{"compound": "scission of SiClF₂* into SiF₂* and Cl* on the (011) face of IrSi terminated by Si (axes b < a < c)", "method": "optB88-vdW//rev-vdW-DF2", "remark": "the same calculation in rev-vdW-DF2 missed its lab check", "activation energy from the adsorbed reactant [eV]": 0.06}
{"compound": "ring-opening step cyclo[CCCH(O)CCHCH]* -> CCHCHCCCHO* on the Mo(111) surface", "method": "r²SCAN+rVV10//rev-vdW-DF2", "remark": "the same calculation in rev-vdW-DF2 missed its lab check", "activation energy from the adsorbed reactant [eV]": 0.20}
{"compound": "ring cleavage of cyclo[BBB]* to give BBB* on the (10-15) facet of Ru", "method": "r²SCAN+rVV10//rev-vdW-DF2", "remark": "the same calculation in rev-vdW-DF2 missed its lab check", "activation energy from the adsorbed reactant [eV]": 0.28}
{"compound": "*SiBr₂N(CH₃)₂ → *N(CH₃)₂ + *SiBr₂ on the Si-terminated (112) facet of tetragonal-phase WSi₂", "method": "r²SCAN+rVV10//rev-vdW-DF2", "remark": "the same calculation in rev-vdW-DF2 missed its lab check", "activation energy from the adsorbed reactant [eV]": 0.30}
{"compound": "conversion of HI* to H* + I* on a δ-Ni₂Si(100) slab terminated by its Ni layer (bulk axes b < a < c)", "method": "r²SCAN+rVV10//rev-vdW-DF2", "remark": "the same calculation in rev-vdW-DF2 missed its lab check; the saddle is mainly another motion than the bond's breaking", "activation energy from the adsorbed reactant [eV]": 0.05, "ETS − E(gas-phase reactant) [eV]": -0.82}
{"compound": "bond scission of adsorbed CH₃CH₂I that gives CH₃CHI* and H* on rhodium (111)", "method": "r²SCAN+rVV10//rev-vdW-DF2", "remark": "the same calculation in rev-vdW-DF2 missed its lab check; only an estimate, as no saddle converged; the slab's lower magnetic state isn't used; further bonds break past the saddle; the top lies below the separated reactants or products", "activation energy from the adsorbed reactant [eV]": 0.26, "ETS − E(gas-phase reactant) [eV]": -1.30}
{"compound": "dissociation of adsorbed SiH₂SiH₂ into 2 adsorbed SiH₂ on the Co/Si-terminated CoSi(100) surface", "method": "r²SCAN+rVV10//rev-vdW-DF2", "remark": "the same calculation in rev-vdW-DF2 missed its lab check; the saddle has no imaginary mode on a rigid slab; the slab's lower magnetic state isn't used", "activation energy from the adsorbed reactant [eV]": 0.77}
{"compound": "dissociation of adsorbed Si₃H₈ into SiH₃SiH₂SiH₂* and H* on Si-terminated NbSi₂(10-12)", "method": "rev-vdW-DF2", "remark": "this method missed its lab check; it probably has a faster way to split", "activation energy from the adsorbed reactant [eV]": 0.03, "ETS − E(gas-phase reactant) [eV]": -1.50}
{"compound": "splitting of surface-bound Mo(NH₂)(CO)₄ into surface-bound Mo(NH)(CO)₄ and one hydrogen adatom on the (001) face of beta-Mo₂N terminated by molybdenum and nitrogen", "method": "r²SCAN+rVV10//rev-vdW-DF2", "remark": "the same calculation in rev-vdW-DF2 missed its lab check; only an estimate, as no saddle converged", "activation energy from the adsorbed reactant [eV]": 1.19}
{"compound": "Co(CH₂CHCH)* → Co* + CH₂CHCH* on the Al/Co-terminated (110) surface of CoAl", "method": "rev-vdW-DF2", "remark": "this method missed its lab check; the program warned about an electronic state", "activation energy from the adsorbed reactant [eV]": 0.32}
{"compound": "dissociation of adsorbed AlFI₂ into AlFI* and I* on Al-terminated Al₃Ti(110)", "method": "rev-vdW-DF2", "remark": "this method missed its lab check", "activation energy from the adsorbed reactant [eV]": 0.18, "ETS − E(gas-phase reactant) [eV]": -2.22}
{"compound": "bond scission of adsorbed Ir(CH₂CHCH₂) that gives Ir(CH₂CCH₂)* and H* on iridium (111)", "method": "RPBE//rev-vdW-DF2", "activation energy from the adsorbed reactant [eV]": 1.42}
{"compound": "elementary step *PO → *O + *P on the Al/Ni-terminated (110) surface of NiAl", "method": "rev-vdW-DF2", "remark": "this method missed its lab check", "activation energy from the adsorbed reactant [eV]": 0.19}
{"compound": "cleavage of surface-bound AlH into adsorbed Al and H atoms on the Al-terminated (110) facet of Al₃Ta", "method": "optB88-vdW//rev-vdW-DF2", "remark": "the same calculation in rev-vdW-DF2 missed its lab check", "activation energy from the adsorbed reactant [eV]": 0.03}
{"compound": "surface reaction CH₂CCC(ads) → CH₂C(ads) + C2(ads) on Ni/Si-terminated NiSi(111) with preadsorbed Si at a coverage of 13.0 nm⁻²", "system": "1.16 nm² surface supercell", "method": "optB88-vdW//rev-vdW-DF2", "remark": "the same calculation in rev-vdW-DF2 missed its lab check on clean surfaces' barriers; the surface itself rearranges", "activation energy from the adsorbed reactant [eV]": 1.48, "reverse barrier referenced to the products adsorbed separately [eV]": 1.28}
{"compound": "SiCl₃OCH(CH₃)₂(ads) → CH₃CH(CH₃)O(ads) + SiCl₃(ads) on C54-phase TiSi₂(111) with Si termination", "method": "rev-vdW-DF2", "remark": "this method missed its lab check; only an estimate, as no saddle converged", "activation energy from the adsorbed reactant [eV]": 1.19, "ETS − E(gas-phase reactant) [eV]": 0.61}